Computed values

[r2SCAN] orthorhombic RhPO₄ (rhodium phosphate) (Pnma), (101) face: E_surf = 1.26 J m⁻²